Within r2SCAN+rVV10, cubic Rb3SbCl6 in Fm-3m is found to have a ¹²¹Sb quadrupole coupling constant of 0.00 mm/s.
Within r2SCAN+rVV10, cubic AgRb2SbCl6 is found to have a ¹²¹Sb quadrupole coupling constant of 0.00 mm/s.